Compound & Symmetry & Method & Remark & Energy of mixing ΔE$_{mix}$ (reference states: CdAs$_2$ and HgAs$_2$, both in space group I4122) [meV per atom] \\
\hline
CdHgAs4 & F222 & PBEsol+D3 & doubtful: it includes the strain energy of another functional's geometry & 4.764 \\